First-principles data

formula	symmetry	method	result
Zr5RuRh4	P4/mmm	r²SCAN	reflectance (450 nm) 39 %; reflectance (550 nm) 40 %; reflectance (633 nm) 48 %; reflectance (650 nm) 49 %
CsAlP2O7	P21/c	r²SCAN	field gradient Vzz (Cs) -14.6 ×10²¹ V/m²; field gradient's asymmetry (Cs) 0.97; quadrupole coupling size (Cs) 1.21 MHz; highest NQR line (Cs) 0.233 MHz; field gradient Vzz (Al) 0.73 ×10²¹ V/m²; field gradient's asymmetry (Al) 0.25
hexagonal Ni1 Si1 Y1	P-6m2	r²SCAN	permittivity at 633 nm (ε1) -8.3; permittivity at 633 nm (ε2) 12
monoclinic O4 Pd1 Ru1	P2_1/c	r²SCAN	bulk modulus 222 GPa
cubic Cu1 Ti2 W1	Fm-3m	r²SCAN	plasma frequency 4.54 eV; rms Fermi velocity 4.01 ×10⁵ m/s; resistivity times mean free path 9.64 ×10⁻¹⁶ Ω m²
Mn3Ga	P4mm	r²SCAN	mean Bader charge (Mn) 0.18 e; mean Bader charge (Ga) -0.55 e
tetragonal Al2 Pt1 Si1 Sr1	I4mm	r²SCAN	states at Fermi level with spin-orbit coupling 0.34 per eV per atom
monoclinic Au6 Mg1 Ti1	C2/m	r²SCAN	field gradient Vzz (Mg) 0.38 ×10²¹ V/m²; field gradient's asymmetry (Mg) 0.30; quadrupole coupling size (Mg) 1.82 MHz; highest NQR line (Mg) 0.537 MHz; field gradient Vzz (Ti) 1.76 ×10²¹ V/m²; field gradient's asymmetry (Ti) 0.63